DFT results

1. Al2 O6 Te1 [P-31m], -3% biaxial strain in the (11-20) plane: HSE06 hybrid DFT average volume per atom 9 Å³ per atom
2. intermetallic Pu2Rh2In [P4/mbm], +1.6% uniaxial strain along [100]: PET-OMat-S (machine-learned potential) average volume per atom 21 Å³ per atom